Within PBEsol on HSE06 geometries, Re on the Hf site (ReHf) in monoclinic HfO2 (P21/c) (charge +2, spin 1/2, about C1 symmetry, nucleus: Hf with 7 O at 2.02 to 2.26 Å, 3.33 Å from the atom with the most spin) (remark: hardly checked against measurements for such a metal; the isotropic part lacks core polarization) is found to have an isotropic hyperfine coupling constant of ¹⁷⁷Hf of 10.4 MHz and a ¹⁷⁷Hf anisotropic hyperfine parameter b (A∥ = a + 2b) of 0.79 MHz.